{"compound": "MoOCl3 adsorbed on Mo(110) precovered with 23.2 B per nm²", "system": "1.12 nm² cell", "method": "rev-vdW-DF2", "remark": "this method missed its lab check on clean surfaces; an adsorbed state may be short-lived; it may split as it lands", "adsorption energy relative to that on the clean surface (positive = destabilized) [eV]": 1.96}
{"compound": "PF₃ on P-precovered Ir(111) (5.0 P/nm²)", "system": "1.61 nm² cell", "method": "RPBE//rev-vdW-DF2", "remark": "the same calculation in rev-vdW-DF2 missed its lab check on clean surfaces; the surface itself rearranges; the layer rearranges into a higher form than its reference, and a lower one may exist; the clean surface's cell may differ in width", "adsorption energy relative to that on the clean surface (positive = destabilized) [eV]": 0.74}
{"compound": "adsorbed atomic N on Co/Si-terminated, (100)-oriented CoSi predosed with Si to a coverage of 15.4 × 10¹⁴ adatoms/cm²", "system": "1.17 nm² cell", "method": "r²SCAN+rVV10//rev-vdW-DF2", "remark": "the same calculation in rev-vdW-DF2 missed its lab check on clean surfaces; the surface itself rearranges; the energy of spin polarization is rev-vdW-DF2's; the slab's lower magnetic state isn't used", "adsorption energy relative to that on the clean surface (positive = destabilized) [eV]": -1.40}
{"compound": "Al(CH₃)₃ adsorbed on the CH₃-precovered Al-terminated θ-CuAl₂(001) surface (6.8 CH₃/nm²)", "system": "1.46 nm² cell", "method": "r²SCAN+rVV10//rev-vdW-DF2", "remark": "the same calculation in rev-vdW-DF2 missed its lab check on clean surfaces; the surface itself rearranges; it binds differently on the clean surface", "adsorption energy relative to that on the clean surface (positive = destabilized) [eV]": 0.57}
{"compound": "Ti(N(CH3)2)4 adsorbed on Si-terminated C54-TiSi2(111) precovered with 8.8 Si per nm²", "system": "1.82 nm² cell", "method": "r²SCAN+rVV10//rev-vdW-DF2", "remark": "the same calculation in rev-vdW-DF2 missed its lab check on clean surfaces; the search may have missed a lower arrangement of the layer; it binds differently on the clean surface", "adsorption energy relative to that on the clean surface (positive = destabilized) [eV]": 0.14}
{"compound": "H₂ adsorbed on the Al/Sc-terminated (111) surface of Al₃Sc precovered with Al at 13.8 nm⁻²", "system": "1.16 nm² cell", "method": "optB88-vdW//rev-vdW-DF2", "remark": "the same calculation in rev-vdW-DF2 missed its lab check on clean surfaces; it binds differently on the clean surface", "adsorption energy relative to that on the clean surface (positive = destabilized) [eV]": 0.21}
{"compound": "SiH₃SiH₂ on the CH₂CHCH₂-modified CoSi₂(111) slab (silicon termination, initial CH₂CHCH₂ surface density 6.3 per nm²)", "system": "1.12 nm² cell", "method": "rev-vdW-DF2", "remark": "this method missed its lab check on clean surfaces; the surface itself rearranges; the layer rearranges into a higher form than its reference, and a lower one may exist; a bond is so stretched that an adsorbate may be little more than its pieces; the search may have missed a lower arrangement of the layer", "adsorption energy relative to that on the clean surface (positive = destabilized) [eV]": 2.07}
{"compound": "CH₃OH adsorbed on Ru(0001) in the presence of 1.3 preadsorbed ethylbenzene molecules per nm²", "system": "1.59 nm² cell, PhEt: ethylbenzene", "method": "r²SCAN+rVV10//rev-vdW-DF2", "remark": "the same calculation in rev-vdW-DF2 missed its lab check on clean surfaces; the clean surface's cell may differ in width", "adsorption energy relative to that on the clean surface (positive = destabilized) [eV]": 0.15}
{"compound": "Al(CH₃)₃ on Al/Ni-terminated NiAl(110) with 7.5 preadsorbed Cl atoms/nm²", "system": "0.94 nm² cell", "method": "r²SCAN+rVV10//rev-vdW-DF2", "remark": "the same calculation in rev-vdW-DF2 missed its lab check on clean surfaces; it binds differently on the clean surface", "adsorption energy relative to that on the clean surface (positive = destabilized) [eV]": 0.45}
{"compound": "atomic H adsorbed on Ni/Si-terminated NiSi(111) precovered with 0.6 iPr-dad per nm²", "system": "1.54 nm² cell, iPr-dad: 1,4-diisopropyl-1,4-diazabutadiene", "method": "optB88-vdW//rev-vdW-DF2", "remark": "the same calculation in rev-vdW-DF2 missed its lab check on clean surfaces; the clean surface's cell may differ in width", "adsorption energy relative to that on the clean surface (positive = destabilized) [eV]": 0.00}
{"compound": "N2H4 adsorbed on Rh(111) precovered with 1.9 acac per nm²", "system": "1.57 nm² cell, acac: acetylacetonate", "method": "optB88-vdW//rev-vdW-DF2", "remark": "the same calculation in rev-vdW-DF2 missed its lab check on clean surfaces; the clean surface's cell may differ in width", "adsorption energy relative to that on the clean surface (positive = destabilized) [eV]": -0.54}
{"compound": "SiCl3 adsorbed on Si-terminated tetragonal MoSi2(112) precovered with 16.9 F per nm²", "system": "1.24 nm² cell", "method": "optB88-vdW//rev-vdW-DF2", "remark": "the same calculation in rev-vdW-DF2 missed its lab check on clean surfaces; the surface itself rearranges; the layer rearranges into a higher form than its reference, and a lower one may exist; an adsorbed state may be short-lived; may include a further rebuilding of the surface", "adsorption energy relative to that on the clean surface (positive = destabilized) [eV]": 1.80}